Calculated properties

r2SCAN+rVV10 run on clean Ge(100)-p(2×2) surface with asymmetric dimers, surface Ge atom (bonded to 3 Ge, and to C of the adsorbate; 0.4 Å below the adsorbate-free surface's top heavy atom) beside reacted GaMe3 (split into C2H6Ga (on Ge) and CH3 (on Ge)), coverage 0.78 per nm² (remark: other products may be lower) finished: smallest bonded Ge–Ge distance = 2.46 angstrom, upper end of the Ge–Ge bond-length range = 2.51 angstrom, Ge(surface)-C(adsorbate) bond distance = 1.97 angstrom